paraguanajuatite (Bi₂Se₃), C_Bi by r2SCAN+rVV10 → nearest-neighbor C-Se distance (charge state +1) 1.86 angstrom, off-centre displacement of the C atom at charge +1 1.22 angstrom